First-principles data

Calculations on Zn at the coincidence interface of Ru(0001) with Ti(0001) (one solute atom per 1.01 nm², matched at 16:13 surface cells, rotated by 13.9°, Ti strained by 2.2% and 2.2%) with DFT-r2SCAN (remark: not checked against measurements; an idealized interface, with no sites tried inside the Ti; the conductor would break within itself first) yield an E_seg,FS (solute, bulk Ru substitutional site to Ru fracture surface, negative if bound) of -1.27 eV.
With DFT-r2SCAN, we obtain for Ni at the (11-23)[1-100] symmetric tilt grain boundary in hcp Ru (one solute atom per 0.83 nm²) (remark: not checked against measurements; the host has moments that may be an artifact) a FS segregation energy with the solute in its most stable site on either fracture surface, substitutional site in bulk Ru as zero (negative = bound) of -0.89 eV.